Computed values

DFT-HSE06 run on Si2CN4 [Aea2], S on N's site, on the 8b site with 1 C neighbours at a mean 1.21 Å finished: S–C nearest-neighbour bond length for charge -2 = 1.81 Å, displacement of S from the lattice site in charge state -2 = 0.42 Å